Relaxed structures from a DFT study of the reaction O-InMe(dmp)* + H2O → O-In(OH)(dmp)* + CH4 (co-reactant's ligand exchange; following O-H* + InMe2(dmp) → O-InMe(dmp)* + CH4; the grafted In is bonded to one O and one OH of the surface; dmp = 3-dimethylaminopropyl) on hydroxylated wurtzite ZnO(0001), with 5.6 bridging OH per nm²

They can include metastable forms and reference structures, such as a clean host or a free molecule. Learned potentials proposed many of the starting structures, and made any amorphous part.

A slab (C6H28InNO55Zn48), relaxed in r2SCAN+rVV10 with the first 54 atoms held:
139
Lattice="11.174 0 0 -5.587 9.677 0 0 0 30" pbc="T T F"
H 0.863 1.576 6
H 6.45 1.576 6
H 0.863 4.802 6
H 6.45 4.801 6
H 0.863 8.027 6
H 6.45 8.027 6
O 0.86 1.577 6.964
O 6.447 1.577 6.964
O 3.672 3.197 6.997
O 9.259 3.197 6.997
O 0.86 4.803 6.964
O 6.447 4.803 6.964
O -1.915 6.423 6.997
O 3.672 6.423 6.997
O 0.86 8.028 6.964
O 6.447 8.029 6.964
O -1.915 9.648 6.997
O 3.672 9.649 6.997
Zn 4.475 1.585 7.592
Zn 10.062 1.585 7.592
Zn 1.898 3.19 7.625
Zn 7.486 3.19 7.625
Zn -1.112 4.81 7.592
Zn 4.475 4.81 7.592
Zn -3.689 6.416 7.625
Zn 1.899 6.416 7.625
Zn -1.112 8.036 7.592
Zn 4.475 8.036 7.592
Zn -3.689 9.642 7.625
Zn 1.898 9.642 7.625
O 4.606 1.587 9.586
O 10.193 1.587 9.586
O 1.751 3.179 9.559
O 7.339 3.179 9.559
O -0.981 4.812 9.586
O 4.606 4.812 9.586
O 1.752 6.405 9.559
O 7.339 6.405 9.559
O -0.981 8.038 9.586
O 4.606 8.038 9.586
O -3.836 9.63 9.559
O 1.751 9.63 9.559
Zn 3.638 3.2 10.166
Zn 9.225 3.2 10.166
Zn -1.949 6.425 10.166
Zn 3.638 6.425 10.166
Zn -1.949 9.651 10.166
Zn 3.638 9.651 10.166
Zn 0.864 1.565 10.272
Zn 6.451 1.565 10.272
Zn 0.864 4.791 10.272
Zn 6.451 4.79 10.272
Zn 0.864 8.016 10.272
Zn 6.451 8.016 10.272
O 3.61 3.176 12.119
O -2.027 6.393 12.093
O -1.969 9.623 12.096
O 0.851 1.584 12.236
O 6.477 1.604 12.229
O 9.216 3.146 12.164
O 0.897 4.836 12.227
O 6.454 4.757 12.208
O 3.598 6.461 12.172
O 0.891 8.04 12.233
O 6.415 8.014 12.227
O 3.626 9.66 12.178
Zn 4.563 1.552 12.693
Zn -1.033 4.809 12.662
Zn 4.549 4.812 12.682
Zn -1.041 7.992 12.663
Zn 4.545 8.058 12.848
Zn -3.783 9.625 12.832
Zn 10.155 1.563 12.877
Zn 1.796 3.198 12.862
Zn 7.342 6.385 12.871
Zn 1.793 9.669 12.906
Zn 7.405 3.203 12.97
Zn 1.785 6.442 12.973
O 4.513 1.466 14.618
O 4.488 4.777 14.603
O -1.034 4.864 14.576
O -1.101 7.869 14.558
O 7.264 6.326 14.823
O -3.739 9.595 14.77
O 7.339 0.052 14.902
O 10.215 1.539 14.896
O 1.841 3.224 14.85
O 4.54 8.11 14.853
O 7.463 3.226 14.974
O 1.755 6.476 15.029
Zn 3.741 3.121 15.266
Zn 0.954 1.55 15.435
Zn -1.768 3.27 15.394
Zn 0.749 4.794 15.41
Zn -2.028 6.366 15.356
Zn 3.73 6.387 15.419
Zn 6.428 7.982 15.413
Zn 0.63 8.158 15.439
Zn -1.866 9.498 15.415
Zn 6.279 1.637 15.46
Zn 6.237 4.776 15.588
Zn 3.591 9.67 15.573
O 5.294 3.027 16.674
O 5.192 6.145 16.814
O -0.472 9.179 16.781
O -0.328 3.884 16.86
H 2.229 7.317 17.134
O -3.821 8.488 17.161
O 1.432 1.345 17.339
O -1.811 6.247 17.299
H 0.171 3.216 17.351
H -1.29 5.434 17.444
H -3.912 9.492 17.371
H 2.246 1.805 17.564
H 7.855 1.928 17.55
H 5.184 2.855 17.614
N 8.973 0.141 17.733
H 9.618 2.152 17.675
H 4.954 5.778 17.67
H 1.323 9.488 17.838
C 8.77 1.57 18.03
H -3.899 7.958 17.96
H 4.881 8.374 18.078
H -0.16 0.389 18.18
C 2.25 7.591 18.198
C 2.227 9.101 18.317
In -0.891 7.888 18.386
C 4.619 9.376 18.411
H 3.192 7.193 18.594
H 0.98 5.905 18.688
C 1.05 6.973 18.912
H 8.674 1.726 19.112
H 2.184 9.369 19.386
H 4.461 9.37 19.499
H -2.772 9.599 19.5
C -2.314 8.668 19.839
H 1.185 7.057 19.996
H -3.107 7.939 20.033
H -1.813 8.857 20.79

A slab (C6H28InNO55Zn48), relaxed in r2SCAN+rVV10 with the first 54 atoms held:
139
Lattice="11.174 0 0 -5.587 9.677 0 0 0 30" pbc="T T F"
H 0.863 1.576 6
H 6.45 1.576 6
H 0.863 4.802 6
H 6.45 4.802 6
H 0.863 8.027 6
H 6.45 8.027 6
O 0.86 1.577 6.964
O 6.447 1.577 6.964
O 3.672 3.197 6.997
O 9.259 3.197 6.997
O 0.86 4.803 6.964
O 6.447 4.803 6.964
O -1.915 6.423 6.997
O 3.672 6.423 6.997
O 0.86 8.028 6.964
O 6.447 8.029 6.964
O -1.915 9.648 6.997
O 3.672 9.648 6.997
Zn 4.475 1.585 7.592
Zn 10.062 1.585 7.592
Zn 1.898 3.19 7.626
Zn 7.486 3.19 7.626
Zn -1.112 4.81 7.592
Zn 4.475 4.81 7.592
Zn -3.688 6.416 7.626
Zn 1.898 6.416 7.626
Zn -1.112 8.036 7.592
Zn 4.475 8.036 7.592
Zn -3.688 9.642 7.626
Zn 1.898 9.642 7.626
O 4.606 1.587 9.586
O 10.193 1.587 9.586
O 1.752 3.179 9.559
O 7.339 3.179 9.559
O -0.981 4.812 9.586
O 4.606 4.812 9.586
O 1.752 6.405 9.559
O 7.339 6.405 9.559
O -0.981 8.038 9.586
O 4.606 8.038 9.586
O -3.836 9.63 9.559
O 1.752 9.63 9.559
Zn 3.638 3.2 10.166
Zn 9.225 3.2 10.166
Zn -1.949 6.425 10.166
Zn 3.638 6.425 10.166
Zn -1.949 9.651 10.166
Zn 3.638 9.651 10.166
Zn 0.864 1.565 10.272
Zn 6.451 1.565 10.272
Zn 0.864 4.791 10.272
Zn 6.451 4.79 10.272
Zn 0.864 8.016 10.272
Zn 6.451 8.016 10.272
O 9.197 0.008 12.121
O 9.177 3.212 12.121
O -2.044 6.42 12.107
O -1.978 9.636 12.116
O 0.909 1.554 12.237
O 6.467 1.583 12.215
O 3.604 3.213 12.151
O 6.439 4.764 12.234
O 3.578 6.398 12.153
O 0.907 8.027 12.238
O 6.445 8.028 12.21
O 0.891 4.796 12.252
Zn 4.561 1.579 12.694
Zn 10.161 1.62 12.688
Zn -1.047 4.833 12.671
Zn -1.029 8.007 12.654
Zn 4.534 8.038 12.67
Zn 4.559 4.815 12.806
Zn 1.801 3.168 12.933
Zn 7.313 6.399 12.918
Zn -3.772 9.593 12.924
Zn 1.803 9.672 12.911
Zn 7.381 3.173 12.965
Zn 1.78 6.416 12.978
O 4.517 1.535 14.611
O -0.97 1.733 14.621
O -1.059 4.923 14.588
O -1.035 7.922 14.564
O 4.453 8.095 14.582
O 4.534 4.84 14.772
O 7.45 0.049 14.902
O 7.446 3.119 14.948
O 7.205 6.403 14.882
O -3.725 9.525 14.923
O 1.805 3.121 14.988
O 1.732 6.426 15.061
Zn 9.351 0.096 15.292
Zn -2.063 6.454 15.283
Zn 0.799 1.441 15.413
Zn 3.739 3.149 15.371
Zn -1.835 3.308 15.371
Zn 0.709 4.739 15.42
Zn 3.704 6.487 15.414
Zn 0.737 8.151 15.414
Zn -1.799 9.556 15.356
Zn 6.193 8.019 15.543
Zn 6.237 1.488 15.637
Zn 6.369 4.648 15.597
O 10.902 0.152 16.648
O 5.263 2.964 16.705
O -0.267 9.368 16.674
O -0.51 3.914 16.866
O 5.01 6.879 16.944
O -1.794 6.422 17.261
H -1.268 5.606 17.391
H 10.521 0.163 17.548
H -0.184 3.303 17.534
O 6.902 5.21 17.544
H 7.763 5.695 17.539
H 6.192 5.913 17.557
H 4.662 7.537 17.556
H 2.31 7.859 17.576
H 5.313 3.117 17.652
H -3.48 9.137 18.077
H 8.713 2.07 18.338
In -0.937 8.192 18.298
H 7.281 0.276 18.501
H 0.822 6.218 18.73
C 2.2 7.882 18.671
C -2.801 9.092 18.935
N 9.286 0.185 19.075
C 0.874 7.251 19.091
H 3.031 7.286 19.069
C 2.332 9.326 19.134
C 9.246 1.639 19.189
H -0.909 2.031 19.199
H 2.941 0.429 19.305
H -3.275 8.495 19.715
H 11.135 0.024 20.048
H 8.748 1.97 20.115
H 4.58 8.229 20.073
C 4.532 9.315 20.144
H 0.82 7.201 20.182
H 1.947 9.415 20.168
H 4.142 9.581 21.141

A slab (C6H26InNO54Zn48), relaxed in r2SCAN+rVV10 with the first 54 atoms held:
136
Lattice="11.174 0 0 -5.587 9.677 0 0 0 30" pbc="T T F"
H 0.863 1.576 6
H 6.45 1.576 6
H 0.863 4.802 6
H 6.45 4.802 6
H 0.863 8.027 6
H 6.45 8.027 6
O 0.86 1.577 6.964
O 6.447 1.577 6.964
O 3.672 3.197 6.997
O 9.259 3.197 6.997
O 0.86 4.803 6.964
O 6.447 4.803 6.964
O -1.915 6.423 6.997
O 3.672 6.423 6.997
O 0.86 8.028 6.964
O 6.447 8.029 6.964
O -1.915 9.648 6.997
O 3.672 9.648 6.997
Zn 4.475 1.585 7.592
Zn 10.062 1.585 7.592
Zn 1.898 3.19 7.626
Zn 7.486 3.19 7.626
Zn -1.112 4.81 7.592
Zn 4.475 4.81 7.592
Zn -3.688 6.416 7.626
Zn 1.898 6.416 7.626
Zn -1.112 8.036 7.592
Zn 4.475 8.036 7.592
Zn -3.688 9.642 7.626
Zn 1.898 9.642 7.626
O 4.606 1.587 9.586
O 10.193 1.587 9.586
O 1.752 3.179 9.559
O 7.339 3.179 9.559
O -0.981 4.812 9.586
O 4.606 4.812 9.586
O 1.752 6.405 9.559
O 7.339 6.405 9.559
O -0.981 8.038 9.586
O 4.606 8.038 9.586
O -3.836 9.63 9.559
O 1.752 9.63 9.559
Zn 3.638 3.2 10.166
Zn 9.225 3.2 10.166
Zn -1.949 6.425 10.166
Zn 3.638 6.425 10.166
Zn -1.949 9.651 10.166
Zn 3.638 9.651 10.166
Zn 0.864 1.565 10.272
Zn 6.451 1.565 10.272
Zn 0.864 4.791 10.272
Zn 6.451 4.79 10.272
Zn 0.864 8.016 10.272
Zn 6.451 8.016 10.272
O 3.643 0.003 12.119
O 3.594 3.201 12.126
O 9.219 3.202 12.126
O -2.029 6.412 12.126
O 3.561 6.41 12.142
O 0.892 1.554 12.22
O 6.457 1.587 12.221
O 0.879 4.782 12.217
O 6.472 4.778 12.235
O 0.878 8.069 12.214
O 3.645 9.628 12.153
O 6.434 8.007 12.252
Zn 10.162 1.595 12.716
Zn -1.021 4.829 12.74
Zn 4.552 4.803 12.711
Zn -1.044 8.023 12.665
Zn 4.561 1.624 12.785
Zn 4.527 7.983 12.782
Zn -3.753 9.618 12.85
Zn 7.403 0.002 12.897
Zn 1.796 3.174 12.932
Zn 7.416 3.16 12.917
Zn 1.721 6.423 12.901
Zn 7.35 6.393 12.95
O 4.578 4.846 14.641
O -1.102 7.998 14.576
O 10.188 1.629 14.664
O 4.521 1.703 14.718
O -0.99 4.914 14.655
O 4.466 7.872 14.768
O -3.667 9.569 14.834
O 7.5 0.068 14.878
O 1.77 3.081 14.905
O 7.518 3.124 14.891
O 1.578 6.512 14.877
O 7.25 6.388 14.995
Zn 3.467 6.284 15.343
Zn 0.713 8.212 15.347
Zn 3.796 9.649 15.32
Zn -1.762 9.667 15.349
Zn 0.823 1.439 15.369
Zn -1.763 3.279 15.382
Zn 6.372 4.635 15.375
Zn -1.958 6.447 15.368
Zn 6.326 8.09 15.406
Zn 3.686 3.315 15.548
Zn 6.296 1.558 15.632
Zn 0.825 4.73 15.609
O -0.185 9.505 16.636
O 5.464 9.617 16.604
O 5.539 3.25 16.724
O 2.762 4.884 16.703
O -0.52 3.824 16.919
O -1.548 6.593 17.281
H 2.588 8.017 17.385
H -1.181 5.725 17.516
H 5.114 9.604 17.527
H -0.211 3.202 17.583
H 5.554 3.322 17.683
H 2.831 4.976 17.657
In -0.647 8.297 18.308
H -3.175 9.247 18.415
H 7.728 0.36 18.511
H 1.108 6.307 18.452
C 2.535 7.931 18.481
H 9.24 2.071 18.551
H 3.378 7.288 18.767
C 1.216 7.296 18.909
N 9.715 0.1 19.095
C 2.734 9.316 19.085
C -2.392 9.24 19.179
C 9.762 1.535 19.345
H -0.37 1.864 19.369
H 3.409 0.592 19.471
H 4.914 8.007 19.919
H 1.217 7.145 19.994
H -2.759 8.692 20.047
C 4.913 9.079 20.109
H 2.335 9.325 20.116
H -5.228 9.427 20.07
H 9.301 1.804 20.31
H 4.515 9.256 21.122

A slab (C6H26InNO54Zn48), relaxed in r2SCAN+rVV10 with the first 54 atoms held:
136
Lattice="11.174 0 0 -5.587 9.677 0 0 0 30" pbc="T T F"
H 0.863 1.576 6
H 6.45 1.576 6
H 0.863 4.802 6
H 6.45 4.801 6
H 0.863 8.027 6
H 6.45 8.027 6
O 0.86 1.577 6.964
O 6.447 1.577 6.964
O 3.672 3.197 6.997
O 9.259 3.197 6.997
O 0.86 4.803 6.964
O 6.447 4.803 6.964
O -1.915 6.423 6.997
O 3.672 6.423 6.997
O 0.86 8.028 6.964
O 6.447 8.029 6.964
O -1.915 9.648 6.997
O 3.672 9.649 6.997
Zn 4.475 1.585 7.592
Zn 10.062 1.585 7.592
Zn 1.898 3.19 7.625
Zn 7.486 3.19 7.625
Zn -1.112 4.81 7.592
Zn 4.475 4.81 7.592
Zn -3.689 6.416 7.625
Zn 1.899 6.416 7.625
Zn -1.112 8.036 7.592
Zn 4.475 8.036 7.592
Zn -3.689 9.642 7.625
Zn 1.898 9.642 7.625
O 4.606 1.587 9.586
O 10.193 1.587 9.586
O 1.751 3.179 9.559
O 7.339 3.179 9.559
O -0.981 4.812 9.586
O 4.606 4.812 9.586
O 1.752 6.405 9.559
O 7.339 6.405 9.559
O -0.981 8.038 9.586
O 4.606 8.038 9.586
O -3.836 9.63 9.559
O 1.751 9.63 9.559
Zn 3.638 3.2 10.166
Zn 9.225 3.2 10.166
Zn -1.949 6.425 10.166
Zn 3.638 6.425 10.166
Zn -1.949 9.651 10.166
Zn 3.638 9.651 10.166
Zn 0.864 1.565 10.272
Zn 6.451 1.565 10.272
Zn 0.864 4.791 10.272
Zn 6.451 4.79 10.272
Zn 0.864 8.016 10.272
Zn 6.451 8.016 10.272
O 3.63 3.191 12.099
O -2.014 6.41 12.092
O -1.997 9.645 12.127
O 9.219 0.007 12.163
O 0.883 1.533 12.241
O 6.449 1.605 12.218
O 9.228 3.143 12.163
O 6.428 4.746 12.22
O 0.883 4.863 12.202
O 3.611 6.428 12.18
O 6.432 8.015 12.242
O 0.892 8.052 12.226
Zn 4.544 1.583 12.747
Zn -1.033 4.815 12.653
Zn -1.04 8.018 12.662
Zn 1.804 3.207 12.781
Zn 4.535 4.778 12.799
Zn 7.35 6.361 12.841
Zn 4.533 8.058 12.777
Zn 7.38 0.014 12.879
Zn 10.193 1.57 12.868
Zn -3.781 9.596 12.948
Zn 7.399 3.182 12.954
Zn 1.788 6.449 12.953
O -1.031 4.885 14.567
O -1.093 7.93 14.565
O 4.482 1.546 14.665
O 1.796 3.3 14.688
O 4.44 4.736 14.739
O 7.309 6.269 14.794
O 4.488 8.134 14.762
O 7.371 0.095 14.855
O -0.855 1.57 14.901
O 7.5 3.178 14.935
O 1.759 6.531 15.007
O -3.788 9.482 14.983
Zn -1.74 3.272 15.307
Zn -1.996 6.396 15.337
Zn 1.067 1.628 15.438
Zn 0.783 4.83 15.358
Zn 3.721 6.418 15.366
Zn 6.339 7.848 15.374
Zn 0.675 8.2 15.395
Zn -1.827 9.561 15.425
Zn 9.204 0.051 15.487
Zn 6.255 1.612 15.527
Zn 3.605 3.079 15.572
Zn 6.263 4.71 15.563
O 5.471 3.117 16.728
O 5.389 6.449 16.686
O -0.324 9.332 16.725
O 2.304 2.125 16.934
O -0.18 3.991 16.877
O -1.592 6.36 17.248
H 2.271 7.493 17.174
H 0.442 3.456 17.389
H -1.073 5.539 17.375
H 2.662 1.471 17.544
H 8.02 2.079 17.495
H 9.791 2.302 17.514
N 9.139 0.289 17.639
H 5.395 6.391 17.645
H 0.059 0.496 17.732
H 5.412 3.043 17.684
C 8.963 1.725 17.923
H 5.055 8.511 17.916
H 7.099 0.031 17.964
C 2.356 7.772 18.234
C 4.861 9.551 18.172
In -0.795 8.05 18.337
H -3.35 8.9 18.302
C 2.442 9.279 18.351
H 3.279 7.304 18.6
H 1.064 6.166 18.899
H 8.934 1.898 19.007
C 1.144 7.251 19.013
C -2.638 8.873 19.135
H 4.898 9.674 19.262
H 2.52 9.546 19.417
H 3.073 0.208 19.524
H -3.063 8.248 19.921
H 1.284 7.445 20.081

A slab (C5H24InNO55Zn48), relaxed in r2SCAN+rVV10 with the first 54 atoms held:
134
Lattice="11.174 0 0 -5.587 9.677 0 0 0 30" pbc="T T F"
H 0.863 1.576 6
H 6.45 1.576 6
H 0.863 4.802 6
H 6.45 4.801 6
H 0.863 8.027 6
H 6.45 8.027 6
O 0.86 1.577 6.964
O 6.447 1.577 6.964
O 3.672 3.197 6.997
O 9.259 3.197 6.997
O 0.86 4.803 6.964
O 6.447 4.803 6.964
O -1.915 6.423 6.997
O 3.672 6.423 6.997
O 0.86 8.028 6.964
O 6.447 8.029 6.964
O -1.915 9.648 6.997
O 3.672 9.649 6.997
Zn 4.475 1.585 7.592
Zn 10.062 1.585 7.592
Zn 1.898 3.19 7.625
Zn 7.486 3.19 7.625
Zn -1.112 4.81 7.592
Zn 4.475 4.81 7.592
Zn -3.689 6.416 7.625
Zn 1.899 6.416 7.625
Zn -1.112 8.036 7.592
Zn 4.475 8.036 7.592
Zn -3.689 9.642 7.625
Zn 1.898 9.642 7.625
O 4.606 1.587 9.586
O 10.193 1.587 9.586
O 1.751 3.179 9.559
O 7.339 3.179 9.559
O -0.981 4.812 9.586
O 4.606 4.812 9.586
O 1.752 6.405 9.559
O 7.339 6.405 9.559
O -0.981 8.038 9.586
O 4.606 8.038 9.586
O -3.836 9.63 9.559
O 1.751 9.63 9.559
Zn 3.638 3.2 10.166
Zn 9.225 3.2 10.166
Zn -1.949 6.425 10.166
Zn 3.638 6.425 10.166
Zn -1.949 9.651 10.166
Zn 3.638 9.651 10.166
Zn 0.864 1.565 10.272
Zn 6.451 1.565 10.272
Zn 0.864 4.791 10.272
Zn 6.451 4.79 10.272
Zn 0.864 8.016 10.272
Zn 6.451 8.016 10.272
O 3.594 3.164 12.129
O 9.173 3.213 12.116
O -2.025 6.405 12.097
O -1.973 9.625 12.105
O 0.869 1.58 12.22
O 6.502 1.579 12.237
O 0.922 4.816 12.246
O 6.421 4.772 12.209
O 3.584 6.454 12.178
O 6.429 8.032 12.22
O 3.609 9.624 12.16
O 0.906 8.039 12.251
Zn 4.581 1.554 12.675
Zn 10.123 1.595 12.684
Zn -1.017 4.82 12.651
Zn 4.521 4.806 12.705
Zn -1.029 7.999 12.663
Zn 4.562 8.039 12.846
Zn 1.794 3.169 12.923
Zn 7.38 3.216 12.949
Zn 7.33 6.395 12.864
Zn -3.785 9.63 12.865
Zn 1.781 6.436 13.014
Zn 1.811 9.655 12.976
O 4.581 1.466 14.599
O 10.092 1.684 14.604
O 4.42 4.748 14.628
O -0.998 4.871 14.562
O -1.073 7.885 14.565
O 7.256 6.343 14.811
O 4.606 8.062 14.831
O -3.736 9.648 14.826
O 7.4 3.276 14.949
O 7.421 0.031 15.027
O 1.802 3.1 14.96
O 1.735 6.448 15.114
Zn 3.734 3.067 15.314
Zn -2.031 6.354 15.288
Zn -1.854 9.539 15.349
Zn 0.72 1.48 15.411
Zn -1.854 3.302 15.368
Zn 0.736 4.707 15.428
Zn 3.724 6.403 15.441
Zn 9.38 0.064 15.457
Zn 6.333 1.657 15.478
Zn 6.497 8.02 15.539
Zn 0.628 8.161 15.517
Zn 6.198 4.812 15.562
O 5.274 2.977 16.702
O -0.498 3.761 16.844
O -0.588 9.153 16.83
O 10.774 0.624 16.865
O 5.16 6.104 16.857
O -1.788 6.144 17.23
O -3.789 8.197 17.34
H -0.254 2.999 17.384
H -1.257 5.344 17.403
H -5.506 9.642 17.386
H 5.139 2.725 17.62
H 4.896 5.62 17.645
H 1.524 6.273 17.645
H -4.2 7.428 17.76
H 1.849 8.576 17.933
In -1.662 8.028 18.166
C 1.279 6.162 18.706
H 0.589 5.324 18.813
C 1.581 8.511 18.989
N 0.661 7.391 19.191
H 2.209 5.932 19.252
H 1.106 9.453 19.257
H 2.5 8.383 19.581
C -2.023 8.279 20.292
H -2.631 9.169 20.454
C 0.282 7.261 20.605
H -2.616 7.417 20.612
H -0.193 6.281 20.721
H -0.244 9.324 20.94
C -0.704 8.338 21.054
H 1.183 7.267 21.239
H -0.858 8.205 22.132

A slab (C5H24InNO55Zn48), relaxed in r2SCAN+rVV10 with the first 54 atoms held:
134
Lattice="11.174 0 0 -5.587 9.677 0 0 0 30" pbc="T T F"
H 0.863 1.576 6
H 6.45 1.576 6
H 0.863 4.802 6
H 6.45 4.801 6
H 0.863 8.027 6
H 6.45 8.027 6
O 0.86 1.577 6.964
O 6.447 1.577 6.964
O 3.672 3.197 6.997
O 9.259 3.197 6.997
O 0.86 4.803 6.964
O 6.447 4.803 6.964
O -1.915 6.423 6.997
O 3.672 6.423 6.997
O 0.86 8.028 6.964
O 6.447 8.029 6.964
O -1.915 9.648 6.997
O 3.672 9.649 6.997
Zn 4.475 1.585 7.592
Zn 10.062 1.585 7.592
Zn 1.898 3.19 7.625
Zn 7.486 3.19 7.625
Zn -1.112 4.81 7.592
Zn 4.475 4.81 7.592
Zn -3.689 6.416 7.625
Zn 1.899 6.416 7.625
Zn -1.112 8.036 7.592
Zn 4.475 8.036 7.592
Zn -3.689 9.642 7.625
Zn 1.898 9.642 7.625
O 4.606 1.587 9.586
O 10.193 1.587 9.586
O 1.751 3.179 9.559
O 7.339 3.179 9.559
O -0.981 4.812 9.586
O 4.606 4.812 9.586
O 1.752 6.405 9.559
O 7.339 6.405 9.559
O -0.981 8.038 9.586
O 4.606 8.038 9.586
O -3.836 9.63 9.559
O 1.751 9.63 9.559
Zn 3.638 3.2 10.166
Zn 9.225 3.2 10.166
Zn -1.949 6.425 10.166
Zn 3.638 6.425 10.166
Zn -1.949 9.651 10.166
Zn 3.638 9.651 10.166
Zn 0.864 1.565 10.272
Zn 6.451 1.565 10.272
Zn 0.864 4.791 10.272
Zn 6.451 4.79 10.272
Zn 0.864 8.016 10.272
Zn 6.451 8.016 10.272
O 9.235 0.004 12.122
O 3.605 3.168 12.143
O 9.168 3.226 12.138
O 3.561 6.406 12.145
O -2 6.453 12.128
O -1.968 9.633 12.122
O 0.877 1.586 12.225
O 6.469 1.607 12.212
O 6.459 4.769 12.229
O 0.895 8.028 12.24
O 6.428 7.959 12.2
O 0.891 4.791 12.255
Zn 4.581 1.561 12.745
Zn 10.141 1.638 12.725
Zn -1.042 4.839 12.695
Zn 4.557 4.799 12.707
Zn 4.53 8.024 12.693
Zn -1.016 8.032 12.759
Zn -3.817 9.586 12.782
Zn 7.399 0.005 12.86
Zn 1.812 3.173 12.936
Zn 7.365 6.373 12.935
Zn 7.372 3.18 13.016
Zn 1.766 6.417 12.977
O 4.479 4.79 14.639
O -1.033 4.962 14.618
O 4.459 8.042 14.628
O 4.565 1.482 14.677
O -0.988 1.755 14.678
O -0.989 8.057 14.701
O -3.89 9.489 14.723
O 7.525 0.093 14.796
O 7.335 6.353 14.914
O 1.83 3.107 14.995
O 7.421 3.194 15.001
O 1.729 6.42 15.06
Zn 9.387 0.074 15.274
Zn 0.814 1.434 15.349
Zn -2.002 9.618 15.291
Zn 3.784 3.12 15.37
Zn -1.859 3.358 15.405
Zn 0.726 4.721 15.45
Zn 3.682 6.409 15.354
Zn -1.949 6.504 15.389
Zn 6.236 7.929 15.471
Zn 0.858 8.217 15.458
Zn 6.245 4.739 15.604
Zn 6.301 1.479 15.739
O 11.023 0.068 16.677
O 5.327 3.133 16.713
O 5.257 6.421 16.699
O -0.508 3.936 16.902
O 0.419 9.452 16.91
O 3.032 0.001 17.22
O -1.446 6.769 17.323
H -3.475 9.393 17.298
H -0.185 3.288 17.536
H 10.801 0.174 17.608
H -1.089 5.928 17.647
H 5.085 3.137 17.664
H 5.185 6.508 17.653
H 2.492 3.184 17.99
In -0.949 8.66 18.173
H 3.167 4.8 18.268
C 2.919 3.848 18.747
H 3.316 1.374 19.02
N 4.126 3.244 19.293
H 5.881 1.351 19.519
H 2.152 4.034 19.519
C 3.835 1.91 19.819
H 4.949 5.085 19.834
C 5.076 1.119 20.227
C -0.778 9.285 20.248
C 4.734 4.115 20.285
H 5.673 3.688 20.634
H 3.137 1.975 20.676
H 0.046 8.747 20.718
H -1.686 9.049 20.809
H 5.42 1.45 21.215
H 4.075 4.274 21.157

A slab (C5H24InNO55Zn48), relaxed in r2SCAN+rVV10 with the first 54 atoms held:
134
Lattice="11.174 0 0 -5.587 9.677 0 0 0 30" pbc="T T F"
H 0.863 1.576 6
H 6.45 1.576 6
H 0.863 4.802 6
H 6.45 4.801 6
H 0.863 8.027 6
H 6.45 8.027 6
O 0.86 1.577 6.964
O 6.447 1.577 6.964
O 3.672 3.197 6.997
O 9.259 3.197 6.997
O 0.86 4.803 6.964
O 6.447 4.803 6.964
O -1.915 6.423 6.997
O 3.672 6.423 6.997
O 0.86 8.028 6.964
O 6.447 8.029 6.964
O -1.915 9.648 6.997
O 3.672 9.649 6.997
Zn 4.475 1.585 7.592
Zn 10.062 1.585 7.592
Zn 1.898 3.19 7.625
Zn 7.486 3.19 7.625
Zn -1.112 4.81 7.592
Zn 4.475 4.81 7.592
Zn -3.689 6.416 7.625
Zn 1.899 6.416 7.625
Zn -1.112 8.036 7.592
Zn 4.475 8.036 7.592
Zn -3.689 9.642 7.625
Zn 1.898 9.642 7.625
O 4.606 1.587 9.586
O 10.193 1.587 9.586
O 1.751 3.179 9.559
O 7.339 3.179 9.559
O -0.981 4.812 9.586
O 4.606 4.812 9.586
O 1.752 6.405 9.559
O 7.339 6.405 9.559
O -0.981 8.038 9.586
O 4.606 8.038 9.586
O -3.836 9.63 9.559
O 1.751 9.63 9.559
Zn 3.638 3.2 10.166
Zn 9.225 3.2 10.166
Zn -1.949 6.425 10.166
Zn 3.638 6.425 10.166
Zn -1.949 9.651 10.166
Zn 3.638 9.651 10.166
Zn 0.864 1.565 10.272
Zn 6.451 1.565 10.272
Zn 0.864 4.791 10.272
Zn 6.451 4.79 10.272
Zn 0.864 8.016 10.272
Zn 6.451 8.016 10.272
O 3.59 3.159 12.127
O 9.17 3.21 12.117
O -2.008 6.402 12.094
O -1.977 9.619 12.104
O 0.862 1.589 12.224
O 6.504 1.577 12.239
O 0.934 4.816 12.244
O 6.416 4.771 12.211
O 3.585 6.444 12.184
O 0.92 8.038 12.248
O 6.411 8.056 12.217
O 3.597 9.623 12.167
Zn -1 4.808 12.642
Zn -1.011 8.003 12.648
Zn 4.579 1.554 12.669
Zn 10.118 1.59 12.693
Zn 4.511 4.794 12.718
Zn 7.33 6.413 12.797
Zn 1.796 3.172 12.941
Zn 7.38 3.213 12.947
Zn 4.542 8.035 12.853
Zn -3.787 9.645 12.865
Zn 1.782 6.436 13.035
Zn 1.8 9.653 13.001
O -1.034 7.88 14.547
O 4.583 1.445 14.585
O 10.068 1.672 14.615
O 4.438 4.707 14.646
O -0.972 4.846 14.552
O 7.274 6.411 14.737
O 4.575 8.04 14.848
O -3.735 9.662 14.833
O 1.805 3.091 14.973
O 7.391 3.295 14.961
O 7.388 0.033 15.06
O 1.749 6.44 15.128
Zn -2.009 6.345 15.205
Zn -1.838 9.525 15.332
Zn 0.701 1.493 15.429
Zn 3.737 3.035 15.366
Zn -1.847 3.302 15.38
Zn 9.347 0.054 15.483
Zn 6.318 1.683 15.493
Zn 0.757 4.715 15.464
Zn 6.268 4.871 15.466
Zn 3.744 6.359 15.477
Zn 6.475 8.053 15.469
Zn 0.622 8.146 15.588
O 5.174 2.809 16.806
O -0.492 3.79 16.85
O 10.757 0.606 16.862
O 5.263 5.987 16.857
O -0.72 9.026 16.886
O -2.051 6.021 17.15
H -0.242 3.078 17.449
H -1.429 5.296 17.359
O -4.02 8.127 17.392
H -5.536 9.615 17.384
H 5 5.32 17.501
H 4.943 2.266 17.568
H 2.603 7.687 17.605
H 2.387 5.159 17.744
H 6.696 7.311 17.662
In -1.987 7.907 18.085
H 0.431 6.798 18.246
H 3.982 7.426 18.696
C 2.908 7.613 18.677
C 2.581 5.254 18.838
H 3.644 5.08 19.011
H 2.708 8.576 19.145
H 2.016 4.469 19.342
C 0.761 6.724 19.31
N 2.201 6.548 19.355
H 0.599 8.849 19.622
H 0.3 5.815 19.71
C 0.239 7.927 20.087
C -1.289 7.952 20.137
H -1.655 8.852 20.632
H -1.686 7.09 20.677
H 0.662 7.885 21.097
